First-principles data

compound & space group & system & method & remark & result \\
\hline
Zn$_{4}$Rh$_{5}$Mg & P4/mmm, no. 123 & (110) facet, slab thickness = 4.2 Å & HSE06 & - & theoretical VBM–CBM gap 0.00 eV \\
Cs2BaHg2S4 & C2/m & - & PBEsol & - & shear modulus (VRH average) 12.29 GPa; isotropic Young's modulus in the Voigt–Reuss–Hill (VRH) scheme 31.08 GPa; frequency of the highest optical mode at Γ in the computed cell 277.5 cm⁻¹; isotropic Poisson ratio (VRH) 0.264; polycrystalline longitudinal sound velocity 2.640 km/s; S-wave velocity of the polycrystalline material 1.495 km/s \\
Sn$_{3}$Ge$_{4}$Si$_{5}$ & Pm, no. 6 & substitutional P on the Ge site (P$_{\mathrm{Ge}}$) (next to 2 Ge and 2 Si), 1/8 substitution & r2SCAN & - & substitution energy 0.54 eV \\
ScLuMgB$_{6}$ & P-6m2, no. 187 & - & PET-MAD-S 1.6 (machine-learned potential) & - & shear modulus (VRH average) 138.0 GPa; isotropic Young's modulus in the Voigt–Reuss–Hill (VRH) scheme 314.8 GPa; frequency of the highest optical mode at Γ in the computed cell 681.1 cm⁻¹; alloy formation enthalpy from the P6/mmm parent compounds MgSc$_{2}$B$_{6}$ and MgLu$_{2}$B$_{6}$ 3.641 meV/atom; isotropic Poisson ratio (VRH) 0.140; polycrystalline longitudinal sound velocity 7.700 km/s \\
VZrGe & I4/mmm, no. 139 & (001) facet, slab thickness = 21.6 Å & HSE06 & - & DOS near E$_{F}$ (about ±0.2 eV) 0.355 states/eV per atom \\
CuLaO$_{3}$ & Ama2, no. 40 & - & MACE-MPA-0 (machine-learned potential) & - & compression modulus 120 GPa \\
Ta5V3Mo4Os4 & P-43m & - & OFR2 & - & DOS near E$_{F}$ (about ±0.4 eV) 0.430 states/eV per atom \\
Sc$_{2}$N & I4$_{1}$/amd, no. 141 & - & r2SCAN & - & lattice parameter a 4.465 angstrom; lattice parameter c 9.678 angstrom; density 3.577 g/cc; average nearest-neighbor distance 2.240 angstrom; minimum distance between any two atoms 2.240 angstrom \\
FeLaGe$_{3}$ & I4mm, no. 107 & (100) facet, slab thickness = 4.3 Å & PBEsol & - & γ$_{surf}$ 1.25 J/m^2 \\
In2S3 & Fddd & neutral In vacancy (site 1 of 2), 40-atom cell & r2SCAN & - & total magnetic moment per cell 3 μB; maximum local spin moment 0.569 μB \\
KSbO$_{3}$ (potassium metaantimonate) & Fd-3m, no. 227 & substitutional Ti on the Sb site (Ti$_{\mathrm{Sb}}$), 1/8 substitution & r2SCAN & - & total magnetic moment per cell 0.999 μB; maximum local spin moment 0.128 μB \\
InMoO$_{4}$ & Cmmm, no. 65 & (010) facet, slab thickness = 6.8 Å & PBEsol+U+SOC & doubtful: it includes the strain energy of another functional's geometry & γ$_{surf}$ 0.68 J/m^2 \\
stannite-type Cu$_{2}$ZnSnS$_{4}$ & - & substitutional Re impurity at the Sn site, 1/5 substitution & r2SCAN & - & substitution energy 1.62 eV \\
Al$_{3}$Zn$_{4}$AuLa$_{2}$ & P-4m2, no. 115 & neutral antisite Au on the Zn sublattice (Au$_{\mathrm{Zn}}$) (site 1 of 3), periodic cell with 30 atoms & r2SCAN+SOC & - & DOS near E$_{F}$ (about ±0.4 eV) 0.480 states/eV per atom \\
CrTiC & R3m, no. 160 & - & r2SCAN & - & heat of formation -0.33 eV atom⁻¹ \\
K$_{2}$HOCl & P2$_{1}$/m, no. 11 & (010) facet, slab thickness = 8.3 Å & r2SCAN & - & VBM depth below vacuum 5.03 eV \\
Cs2InF5 & P4/mmm & Sr substituting for Cs, 1 in 8 & HSE06 & - & substitution energy 0.39 eV \\
Ca4PdIn & C2/c & (001) surface, 8.4 Å film & r2SCAN+SOC & - & DOS near E$_{F}$ (about ±0.2 eV) 0.612 states/eV per atom \\
RuNbTa$_{2}$ & Fm-3m, no. 225 & (110) facet, slab thickness = 6.8 Å & r2SCAN & - & DOS near E$_{F}$ (about ±0.2 eV) 0.994 states/eV per atom \\
Hf2Nb3TiC6 & C2/m & (100) surface, 9.5 Å film & BEEF-vdW & - & vacuum work function 3.86 eV \\
IrCa$_{6}$Sr$_{2}$ & Fm-3m, no. 225 & substitutional Zr on the Ca site (Zr$_{\mathrm{Ca}}$), 1/24 substitution & PBEsol & - & DOS near E$_{F}$ (about ±0.4 eV) 0.948 states/eV per atom \\
HfTl$_{2}$Cl$_{4}$I$_{2}$ & C2/m, no. 12 & - & PBEsol & - & average nearest-neighbor distance for iodine atoms 2.861 angstrom \\
MgC$_{2}$ (magnesium acetylide) & P4$_{2}$/mnm, no. 136 & substitutional Mo on the Mg site (Mo$_{\mathrm{Mg}}$), 1/16 substitution & PBEsol & - & substitution energy 2.02 eV \\
SiN2 & Pa-3 & B substituting for N, 1 in 16 & r2SCAN & - & total magnetic moment per cell 2 μB \\